- Mg5BeNiO8 [Immm]: HSE (remark: doubtful) orientationally averaged effective hole mass (harmonic average) 1.756 m_e
- HfAl2F8 [C2/m], +2% biaxial strain in the (010) plane, other dimensions held: GGA-PBEsol orientationally averaged effective hole mass (harmonic average) 1.779 m_e, strain-induced change in total energy 4.354 meV atom⁻¹, average in-plane stress (tensile positive) 2.962 GPa
- Ba2PbTiO6 [Fm-3m], +1% biaxial strain in the (001) plane: GGA-PBEsol (remark: doubtful) orientationally averaged effective hole mass (harmonic average) 1.189 m_e
- TiMg6O8 [Fm-3m], +2% uniaxial strain along [001]: MS1 orientationally averaged effective hole mass (harmonic average) 1.949 m_e
- Sn3Br4I2 [P-3m1], +1% biaxial strain in the (0001) plane: r²SCAN+rVV10 (remark: doubtful) orientationally averaged effective hole mass (harmonic average) 1.076 m_e
- In4CdP4S [R3m]: PBEsol+D3 orientationally averaged effective hole mass (harmonic average) 0.152 m_e
- ZnCd2SSe2 [Cmc2_1], -1.2% uniaxial strain along [100]: vdW-DF-cx orientationally averaged effective hole mass (harmonic average) 0.250 m_e
- Zn2Hg2SeTe3 [P-4m2]: AK13 orientationally averaged effective hole mass (harmonic average) 0.190 m_e, optical transition energy (median) 3.853 eV
- GeSnSSe3 [Cm]: r²SCAN+rVV10 orientationally averaged effective hole mass (harmonic average) 0.471 m_e
- silver cyanide [R3m], -0.5% biaxial strain in the (11-20) plane: GLLB-SC orientationally averaged effective hole mass (harmonic average) 1.807 m_e
- AlB4N5 [I-4], -3% uniaxial strain along [001]: GFN1-xTB (tight binding) orientationally averaged effective hole mass (harmonic average) 0.914 m_e, strain-induced change in total energy 8.483 meV atom⁻¹, uniaxial stress (tension positive) -12.98 GPa
- TlGaO2 [Ima2]: r²SCAN orientationally averaged effective hole mass (harmonic average) 1.376 m_e
- MgCd3Se4 [R3m]: r²SCAN orientationally averaged effective hole mass (harmonic average) 0.323 m_e, modulus of rigidity (Hill average) 15.76 GPa, Young's modulus (Voigt–Reuss–Hill average) 42.85 GPa, elastic stiffness constant C11 77.01 GPa, elastic stiffness constant C12 40.30 GPa
- ZnCdTe2 [Pm]: optPBE-vdW orientationally averaged effective hole mass (harmonic average) 0.202 m_e
- AgCuY2Se4 [C2/m], C2/m order with 100% unlike pairs: optB88-vdW orientationally averaged effective hole mass (harmonic average) 0.398 m_e
- lead molybdate [I4_1/a], at 16 GPa: GGA-PBEsol orientationally averaged effective hole mass (harmonic average) 0.909 m_e